BiSbSTe2 (space group R3m), 2D sheet, 2L by DFT (LDA) → cleavage energy 0.4 J/m²
Bi2InSbS6 (space group Cm), 2D sheet, 1L nanosheet by PBE+D3(BJ) → cleavage energy 0.4 J/m²
Hf2SSeTe2 (space group Cm), 2D sheet, 1L nanosheet by PBE+D3(BJ) → cleavage energy 0.4 J/m²
SnSSe (space group C2/m), 2D sheet, 1L nanosheet by PBE+D3(BJ) → cleavage energy 0.3 J/m²
Hf3SnSe8 (space group P-3m1), sheet, 1 layer by DFT (LDA) → cleavage energy 0.3 J/m²
3R-NbSe2, 2D sheet, 1L nanosheet by PBE+D3(BJ) → cleavage energy 0.6 J/m²
In2SbBi (space group P4mm), 2D sheet, 2L by PBE+D3(BJ) (remark: doubtful) → cleavage energy 1.0 J/m²
12R-PbI2, 2D sheet, 1L nanosheet by MACE-MPA-0+D3(BJ) (machine-learned potential) → cleavage energy 0.2 J/m²
ordered In0.5Ga0.5Se (space group R3m), 2D sheet, 3L by PBE+D3(BJ) → cleavage energy 0.3 J/m²
HfSn2Se6 (space group C2/m), 2D sheet, 1L nanosheet by PET-OMat-S+D3(BJ) (machine-learned potential) → cleavage energy 0.4 J/m²
ordered InSe0.5S0.5 (space group P-3m1), 2D sheet, 2L by PBE+D3(BJ) → cleavage energy 0.3 J/m²
HfSSe (space group P3m1), 2D sheet, 2L by PET-OMat-S+D3(BJ) (machine-learned potential) → cleavage energy 0.4 J/m²
WSeTe (space group P-3m1), 2D sheet, 1L nanosheet by DFT (LDA) → cleavage energy 0.2 J/m²
Bi2SSe2 (space group R-3m), 2D sheet, 3L by DFT (LDA) → cleavage energy 0.3 J/m²
HfSTe (space group P3m1), sheet, 1 layer by rev-vdW-DF2 → cleavage energy 0.4 J/m²
ordered W0.5Mo0.5O3 (space group Pmn21), 2D sheet, 2L by DFT (LDA) (remark: doubtful: it includes the strain energy of another functional's geometry) → cleavage energy 0.3 J/m²